- wurtz-stannite ZnCu2SiS4, Tm atom occupying a Cu lattice site: r2SCAN with HSE06 band edges ZPL (h⁺ capture at q = 0) 1.46 eV, lattice reorganization energy λ (h⁺ capture, initial q = 0) 0.70 eV, average phonon energy ⟨ħω⟩ for hole trapping at a defect of charge 0 31 meV, lower bound on the HR factor for hole capture at charge 0 22.9, classical hole capture barrier (q = 0) 0.20 eV, luminescence peak if a centre of charge 0 captures a hole radiatively 0.76 eV